Calculated properties

formula, symmetry, system, functional, DOS near EF (about ±0.4 eV) [states/eV per atom]
SnC, R3m, "neutral Sn vacancy (site 2 of 4), 32-atom cell", PBEsol, 0.123